DFT results

MnCu2 (P21/m); SevenNet-l3i5 (machine-learned potential) (remark: doubtful: it relaxed to a cell whose proportions differ from the given one's by over 8%); formation energy: 0.1 eV/atom
trigonal Ti2SiCrC4 (P3m1, trigonal); r²SCAN; calculated band gap: 0.0 eV
B$_{13}$O$_{2}$ (R-3m, No. 166); LAK (remark: doubtful: the average over energy may be far from the value at the Fermi level itself, and can even change the other way); density of states within about 0.4 eV of the Fermi level: 0.169 states/eV per atom
CsO3Cl (R3m); AM05; formation energy: -0.9 eV/atom; vs measured: formation enthalpy -407 kJ/mol (hexagonal)
tetragonal rutile vanadium(IV) oxide, uniaxial [110] strain of -2.4%; PBEsol; calculated band gap: 0.0 eV; vs measured: unstrained VO2 (P21/c): band gap 0.7 eV (300 K)
CdPb$_{4}$S$_{5}$ (I4/mmm, No. 139), constrained to the CdPb$_{4}$Se$_{5}$ lattice; HSEsol; calculated smallest direct gap: 1.659 eV; hole mass (harmonic mean over directions): 0.289 m_e
Ta8Mo (I4/mmm); vdW-DF-C09; density of states within about 0.2 eV of the Fermi level: 1.144 states/eV per atom
PdAgSn4 (P4/mmm); LDA; density of states within about 0.2 eV of the Fermi level: 0.361 states/eV per atom